* trigonal K3F2Cl (P-3m1, no. 164): MS1 ΔEf -2.48 eV per atom
* orthorhombic LiGaSeS (I2_12_12_1, no. 24), (001) biaxial strain, ε = -0.75%: r2SCAN cell length a 5.614 Å, lattice parameter b 5.744 Å, c 10.64 Å, crystallographic density Dx 3.633 g cm⁻³, ⟨dNN⟩ 2.356 Å, first-shell S bond distance (max.) 2.436 Å
* Nb4GeC2Sb (P-6m2): r2SCAN ρ(300 K) 36.7 micro-ohm cm
* orthorhombic B5N4As (Imm2, no. 44): HSE06 (remark: doubtful) calculated VBM–CBM gap 0.32 eV
* RbPtO6Cl (P312), +1% uniaxial strain along [0001]: PBEsol strain energy 0.277 meV atom⁻¹, uniaxial stress (tension positive) 0.605 GPa
* tetragonal Sc3Ru2Cu (P4/mmm, no. 123), same cell size and shape as Ti3Ru2Cu: HSE06 calculated VBM–CBM gap 0.00 eV
* rhombohedral Pt4SiP (R-3m, no. 166): PBEsol V/N 15.3 Å³/atom
* cubic K3TlBr4 (Pm-3m, no. 221): r2SCAN crystallographic density Dx 3.656 g cm⁻³, ⟨dNN⟩ 3.314 Å, cell length a 6.629 Å, average distance between K and its 6 nearest neighbours 3.314 Å, average distance between Tl and its 6 nearest neighbours 3.314 Å